DFT results

compound, system, theory, remark, "E_B(N 1s) (adsorbate-free surface E_vac = 0, calibrated to one experimental line) [eV]", XPS chemical shift of N 1s from the substrate component [eV]
bare β-Si₃N₄ (0001) surface, "surface N atom (bonded to 2 Si, and to Sn of the adsorbate; 0.1 Å below the adsorbate-free surface's top heavy atom) beside intact adsorbed Sn(NMe2)4, areal coverage of 0.67 per square nanometer", HSE06 ΔSCF on r2SCAN+rVV10 geometries, "its lab check passed, but had no case like this; the surface is metastable, as it has a lower form", 402.94, 0.28